Simulation summary

We ran HSE06 + spin-orbit coupling on the GaSb–In0.375Al0.625As0.5625Sb0.4375 heterointerface grown on GaSb(001) and found that its electron barrier from the first layer into the second is 0.0253 eV, its hole barrier from the first layer into the second is 0.517 eV, its calculated first layer's gap is 0.589 eV and its calculated second layer's gap is 1.13 eV.
When In0.6875Al0.0625Ga0.25As/In0.5Al0.375Ga0.125As on InP(001) is calculated with HSE06 + spin-orbit coupling, the electron barrier from the first layer into the second is 0.380 eV, the hole barrier from the first layer into the second is 0.217 eV, the calculated first layer's gap is 0.578 eV and the calculated second layer's gap is 1.18 eV.
We ran HSE06 + spin-orbit coupling on the AlAs1−xSbx (x = 0.9375)–InAs1−xSbx (x = 0.0625) heterointerface grown on GaSb(001) and found that its electron barrier from the first layer into the second is -1.39 eV, its hole barrier from the first layer into the second is 0.0990 eV, its calculated first layer's gap is 1.50 eV and its calculated second layer's gap is 0.208 eV.
When the β-Al0.75In0.5Ga0.75O3–β-Ga2O3 heterointerface grown on β-Al0.5Ga1.5O3(001) is calculated with a dielectric-dependent hybrid + spin-orbit coupling, the electron barrier from the first layer into the second is 0.00975 eV, the calculated first layer's gap is 4.99 eV and the calculated second layer's gap is 5.15 eV.
When In0.1875Al0.75Ga0.0625As/In0.25Ga0.75As0.8125P0.1875 on GaAs(001) is calculated with HSE06 + spin-orbit coupling, the electron barrier from the first layer into the second is -0.333 eV, the hole barrier from the first layer into the second is -0.341 eV, the calculated first layer's gap is 1.84 eV and the calculated second layer's gap is 1.17 eV.
When the ZnO–MgxZn1−xO (x = 0.25) heterointerface grown on ZnO(10−10) is calculated with HSE06 + spin-orbit coupling, the electron barrier from the first layer into the second is 0.312 eV, the calculated first layer's gap is 2.47 eV and the calculated second layer's gap is 3.02 eV.
We ran a dielectric-dependent hybrid + spin-orbit coupling on the β-Al0.25In0.25Ga1.5O3–β-(AlxGa1−x)2O3 (x = 0.25) heterointerface grown on β-Al0.25Ga1.75O3(−201) and found that its electron barrier from the first layer into the second is 0.278 eV, its calculated first layer's gap is 5.08 eV and its calculated second layer's gap is 5.49 eV.
We ran HSE06 + spin-orbit coupling on GaAs0.25Sb0.75/In0.1875Al0.25Ga0.5625As0.3125Sb0.6875 on GaSb(001) and found that its electron barrier from the first layer into the second is 0.148 eV, its hole barrier from the first layer into the second is 0.172 eV, its calculated first layer's gap is 0.325 eV and its calculated second layer's gap is 0.645 eV.